Calculated properties

the gas-phase dissociative electron attachment e⁻ + AlMe2(iPr-amd) → AlMe2⁻ + iPr-amd (iPr-amd: N,N'-diisopropylacetamidinato) was studied in ωB97M-V//ωB97X-D3(BJ) (remark: not checked against measurements), where its thermochemical threshold energy at 0 K equals 4.40 eV.
Within ωB97M-V//ωB97X-D3(BJ), the gas-phase dissociative ionization e⁻ + Fe(chd)(CO)3 → Fe(CO)3 + chd⁺ + 2 e⁻ (chd: 1,3-cyclohexadiene) (remark: not checked against measurements; the double hybrid and the other functionals disagree) is found to have a thermochemical threshold energy at 0 K of 10.28 eV.
Within ωB97M-V//ωB97X-D3(BJ), the process e⁻ + ScCl₂(NiPr₂) → ScCl₂ + NiPr₂⁻ (dissociative attachment, gas phase) (remark: not checked against measurements) is found to have a thermochemical threshold energy at 0 K of 3.21 eV.
Within B2GP-PLYP-D3(BJ)//ωB97X-D3(BJ), the gas-phase dissociative ionization e⁻ + MoO2(NH2)(iPr-amd) → MoO(NH2)(iPr-amd)⁺ + O + 2 e⁻ (iPr-amd: N,N'-diisopropylacetamidinato) (remark: not checked against measurements) is found to have a thermochemical threshold energy at 0 K of 11.80 eV.
Within r2SCAN-D4//ωB97X-D3(BJ), the gas-phase dissociative ionization e⁻ + P(NH2)(OtBu)2 → P(NH2)(OtBu)⁺ + OtBu + 2 e⁻ (remark: not checked against measurements) is found to have a thermochemical threshold energy at 0 K of 9.52 eV.
Within r2SCAN-D4//ωB97X-D3(BJ), the gas-phase ion-pair formation e⁻ + CrO2(OH)(OtBu) → CrO2(OtBu)⁺ + OH⁻ + e⁻ (remark: not checked against measurements) is found to have a thermochemical threshold energy at 0 K of 11.25 eV.
the gas-phase ion-pair formation e⁻ + ScCp2(SH) → ScCp(SH)⁺ + Cp⁻ + e⁻ was studied in ωB97M-V//ωB97X-D3(BJ) (remark: not checked against measurements), where its thermochemical threshold energy at 0 K equals 8.50 eV.
Within B2GP-PLYP-D3(BJ)//ωB97X-D3(BJ), the gas-phase ion-pair formation e⁻ + Ti(CH2tBu)Cl3 → TiCl3⁻ + CH2tBu⁺ (rearranged) + e⁻ (remark: not checked against measurements) is found to have a thermochemical threshold energy at 0 K of 6.77 eV.
Within ωB97M-V//ωB97X-D3(BJ), the ion-pair channel of gas-phase W(CO)₄(py) under electron impact, e⁻ + W(CO)₄(py) → W(CO)₄⁻ + C5H5N•⁺ + e⁻ (py: pyridine) (remark: not checked against measurements) is found to have a thermochemical threshold energy at 0 K of 8.99 eV.
the gas-phase dissociative ionization e⁻ + Cu(nacnac)(SMe2) → Cu(nacnac) + Me2S⁺ + 2 e⁻ (nacnac: N,N'-dimethyl-2,4-pentanediiminato) was studied in B2GP-PLYP-D3(BJ)//ωB97X-D3(BJ) (remark: not checked against measurements), where its thermochemical threshold energy at 0 K equals 9.55 eV.
Within CCSD(T)//ωB97X-D3(BJ), the gas-phase dissociative ionization e⁻ + NiCl2(NCMe) → NiCl2 + MeCN⁺ + 2 e⁻ (NCMe: acetonitrile) (remark: not checked against measurements) is found to have a thermochemical threshold energy at 0 K of 13.12 eV.
Within B2GP-PLYP-D3(BJ)//ωB97X-D3(BJ), the gas-phase dissociative ionization e⁻ + LaH(tBu)2 → La(tBu)2 + H⁺ + 2 e⁻ (remark: not checked against measurements) is found to have a thermochemical threshold energy at 0 K of 16.38 eV.
Within CCSD(T)//ωB97X-D3(BJ), e + HfF₄(CO) → CO + HfF₄+ + 2e (dissociative ionization, gas phase) (remark: not checked against measurements) is found to have a thermochemical threshold energy at 0 K of 14.63 eV.
Within CCSD(T)//ωB97X-D3(BJ), the isolated-molecule reaction AlCl₃(thf) + e⁻ → [AlCl₂(thf)]⁺ + Cl + 2 e⁻ (thf: tetrahydrofuran) (remark: not checked against measurements) is found to have a thermochemical threshold energy at 0 K of 11.00 eV.
Within B2GP-PLYP-D3(BJ)//ωB97X-D3(BJ), the gas-phase ion-pair formation e⁻ + AsMe2(OiPr) → AsMe(OiPr)⁺ + CH3⁻ + e⁻ (remark: not checked against measurements) is found to have a thermochemical threshold energy at 0 K of 9.73 eV.
Within r2SCAN-D4//ωB97X-D3(BJ), the gas-phase dissociative electron attachment e⁻ + Hf(allyl)(NMe2)3 → Hf(NMe2)3⁻ + allyl (remark: not checked against measurements) is found to have a thermochemical threshold energy at 0 K of 2.67 eV.
Within CCSD(T)//ωB97X-D3(BJ), the gas-phase dissociative electron attachment e⁻ + NiCp(OH) → Ni(OH)⁻ + Cp (remark: not checked against measurements; a ground state's spin is unsure) is found to have a thermochemical threshold energy at 0 K of 2.84 eV.
Within PBE0-D3(BJ)//ωB97X-D3(BJ), the gas-phase dissociative ionization e⁻ + Ti(vinyl)(NMe2)3 → Ti(NMe2)3 + C2H3⁺ + 2 e⁻ (remark: not checked against measurements) is found to have a thermochemical threshold energy at 0 K of 11.77 eV.
Within r2SCAN-D4//ωB97X-D3(BJ), the gas-phase ion-pair formation e⁻ + Pt(C2Me2)(CO)2 → Pt(CO)2⁻ + MeC≡CMe⁺ + e⁻ (C2Me2: 2-butyne) (remark: not checked against measurements) is found to have a thermochemical threshold energy at 0 K of 9.25 eV.
the gas-phase dissociative electron attachment e⁻ + PhNMe2 → Ph + NMe2⁻ (parent molecule: N,N-dimethylaniline) was studied in CCSD(T)//ωB97X-D3(BJ) (remark: not checked against measurements), where its thermochemical threshold energy at 0 K equals 3.50 eV.
the gas-phase ion-pair formation e⁻ + Y(iPr-fmd)3 → Y(iPr-fmd)2⁺ + iPr-fmd⁻ + e⁻ (iPr-fmd: N,N'-diisopropylformamidinato) was studied in PBE0-D3(BJ)//ωB97X-D3(BJ) (remark: not checked against measurements), where its thermochemical threshold energy at 0 K equals 7.22 eV.
Within PBE0-D3(BJ)//ωB97X-D3(BJ), the gas-phase dissociative electron attachment e⁻ + Y(NHMe)3 → Y(NHMe)2⁻ + NHMe (remark: not checked against measurements) is found to have a thermochemical threshold energy at 0 K of 2.96 eV.
Within r2SCAN-D4//ωB97X-D3(BJ), the gas-phase dissociative electron attachment e⁻ + BMe2(NiPr2) → BMe(NiPr2)⁻ + CH3 (remark: not checked against measurements) is found to have a thermochemical threshold energy at 0 K of 4.11 eV.